First-principles data

| compound | symmetry | case | theory | remark | result |
|---|---|---|---|---|---|
| intermetallic BaAg12 | C2/m | neutral Ag monovacancy (V_{Ag}) (site 1 of 3), supercell size: 26 atoms | PBEsol | - | density of states within about 0.4 eV of the Fermi level 0.284 states/eV per atom |
| UB2O6 | C2/c | two-dimensional crystal, 1-layer slab | PBEsol+U+D4 | - | theoretical smallest direct gap 4.201 eV |
| Mg6S5Se | C2/m | Te atom occupying a Se lattice site (Te_{Se}), substitution level 1/6 | SCAN+rVV10 | doubtful: it includes the strain energy of another functional's geometry | substitution energy 1.7 eV |
| Sc2CS | P63/mmc | Sb substituting for S, 1 in 8 | HSE06 | - | density of states within about 0.4 eV of the Fermi level 0.075 states/eV per atom |
| neptunium selenide (Np2Se5) | P42/nmc | (0 0 1)-oriented surface, 10.3 Å thick layer | MACE-MPA-0 (machine-learned potential) | - | surface energy 0.4 J/m² |
| FrPbBi | Imm2 | - | PBEsol | - | shear modulus (Hill average) 6.72 GPa; Young's modulus (Hill average) 16.99 GPa; Poisson's ratio (Hill average) 0.264; longitudinal speed of sound in a polycrystal 1.559 km/s; transverse speed of sound in a polycrystal 0.883 km/s; elastic Debye temperature 84.74 K |
| scandium tin telluride (ScSnTe) | P4/nmm | - | LDA | - | density of states within about 0.2 eV of the Fermi level 0.496 states/eV per atom; shear modulus (Hill average) 42.75 GPa; Young's modulus (Hill average) 107.3 GPa; elastic constant C11 136.2 GPa; elastic constant C12 64.79 GPa; elastic constant C13 33.81 GPa |
| indium gallium aluminum nitride (InGa4Al3N8) | Cm | neutral Al-on-Ga antisite (Al_{Ga}) (site 4 of 4), 32-atom supercell, referenced to the pure elements | r2SCAN | - | defect formation energy -1.9 eV |
| barium iridium platinum germanide (Ba2IrPtGe) | P4/nmm | Ga atom occupying a Ge lattice site (Ga_{Ge}), 25% Ga doping | SOGGA | - | density of states within about 0.4 eV of the Fermi level 0.379 states/eV per atom |
| Ti4N3 | I4/mmm | (100) surface, 6.3 Å film | HISS | - | work function 2.7 eV |
| wolframite-type GaTaO4 | P2/c | Ni substituting for Ta, 1 in 4 | r2SCAN | - | lattice constant a 4.526 Å; lattice constant b 5.524 Å; lattice constant c 4.945 Å; mean distance from the doped site to its 6 nearest neighbours 1.892 Å; change in volume per atom -2.793 % |
| calcium manganese fluoride (CaMnF6) | C2/m | (0 1 0)-oriented surface, 11.4 Å thick layer | r2SCAN+rVV10 | doubtful: the result may have an error that comes from the set-up or the analysis | largest spin moment on one atom 2.545 μB |
| chalcopyrite MgGeP2 | - | Si atom occupying a Mg lattice site (Si_{Mg}), substitution level 1/8 | PET-OMat-S (machine-learned potential) | - | substitution energy 2.0 eV |
| zirconium tin silicide (Zr5Sn3Si) | P63/mcm | Sb atom occupying a Sn lattice site (Sb_{Sn}), substitution level 1/12 | r2SCAN+SOC | doubtful: it includes the strain energy of another functional's geometry | substitution energy -0.5 eV |
| Sr2ZnGa4Al3 | P-4m2 | neutral Ga vacancy (site 1 of 3), 30-atom cell, from the pure elements | PET-OMat-S (machine-learned potential) | - | defect formation energy 1.1 eV |
| cadmium indium oxide (CdIn2O4) | I41/amd | Na atom occupying a Cd lattice site (Na_{Cd}), substitution level 1/4 | vdW-DF-cx | doubtful: it includes the strain energy of another functional's geometry | substitution energy 0.9 eV |
| ordered In0.75Ga0.25Se | P1 | neutral In-on-Ga antisite (In_{Ga}) (site 1 of 2), supercell size: 32 atoms | r2SCAN+D3(BJ) | - | mean outward shift of the defect site's first shell of neighbours 0.141 Å; largest shift of a host atom 0.183 Å |
| Zr3Au | P4/mmm | (110) surface, 6.8 Å film | PET-OMAD-S (machine-learned potential) | - | surface energy 1.5 J/m² |
| L12 TiRh3 | - | In atom occupying a Ti lattice site (In_{Ti}), substitution level 1/8 | optPBE-vdW | - | density of states within about 0.4 eV of the Fermi level 0.932 states/eV per atom |
| intermetallic Ti4RhPd | P4/mmm | neutral Ti monovacancy (V_{Ti}) (next to 1 Pd, 4 Rh and 9 Ti), 54-atom supercell, referenced to the pure elements | r2SCAN | doubtful | defect formation energy 3.5 eV |
| MgHg2STeSe | P1 | - | PBEsol | - | shear modulus (Hill average) 14.16 GPa; Young's modulus (Hill average) 38.63 GPa; energy of mixing from MgHg2STe2 and MgHg2SSe2 in the Cm structure -9.157 meV/atom; Poisson's ratio (Hill average) 0.364; longitudinal speed of sound in a polycrystal 3.207 km/s; transverse speed of sound in a polycrystal 1.481 km/s |
| copper manganese selenide (Cu4MnSe4) | I-42m | - | r2SCAN | - | net moment 0.4 μB per atom |
| intermetallic Mg4AuCu | I422 | - | HSE06 | - | density of states within about 0.4 eV of the Fermi level 0.307 states/eV per atom |
| nickel oxide (Ni5O8) | C2/m | (1 0 0)-oriented surface, 9.0 Å thick layer | PBEsol | not the ground state | surface energy 0.6 J/m² |
| tin selenide (SnSe5) | C2/m | two-dimensional crystal, 2-layer | r2SCAN | - | ionization potential 6.0 eV |
| CuGa2AsSe2 | Cmc21 | (0 1 0)-oriented surface, 6.8 Å thick layer | PBEsol | - | theoretical smallest direct gap 0.838 eV |
| Sn2S3Se | C2 | Sb substituting for S (site 2 of 2), 1 in 18 | HSE06 | doubtful: it includes the strain energy of another functional's geometry | substitution energy 1.4 eV |
| BaGaP2O8 | P-3 | Ge atom occupying a P lattice site (Ge_{P}), substitution level 1/6 | r2SCAN | - | lattice constant a 5.013 Å; lattice constant c 7.453 Å; mean distance from the doped site to its 4 nearest neighbours 1.743 Å; change in volume per atom 2.031 % |
| ordered Hg0.625Zn0.375Te | P1 | Cd atom occupying a Zn lattice site (Cd_{Zn}) (site 2 of 3), substitution level 1/6 | r2SCAN50 | - | theoretical widest gap near the Fermi level 2.618 eV; theoretical gap between filled and empty levels 2.618 eV |
| hafnium gallium carbide (Hf5Ga2C3) | C2/m | P atom occupying a C lattice site (P_{C}) (site 2 of 2), substitution level 1/9 | PET-OMat-S (machine-learned potential) | - | substitution energy 0.6 eV |
| Sn3Si4C3 | P1 | Ge atom occupying a C lattice site (Ge_{C}) (site 3 of 3), substitution level 1/9 | r2SCAN | - | substitution energy -0.3 eV |
| hafnium tantalum boride (HfTaB4) | P6/mmm | Sc atom occupying a Hf lattice site (Sc_{Hf}), substitution level 1/4 | AM05 | doubtful: it includes the strain energy of another functional's geometry | substitution energy -0.3 eV |